DFT results

compound, system, theory, remark, E_vac − E_VBM [eV]
GaInS2, 2D sheet, hybrid DFT (HSE06), doubtful, 7.09
WSe2, "sheet, -1% biaxial strain in its plane", DFT-PBEsol, -, 5.10
Ga2SeS, "2D sheet, strained +2% along both in-plane axes", DFT-PBE, -, 5.90
SnGeS4, 2D sheet, SCAN, -, 6.77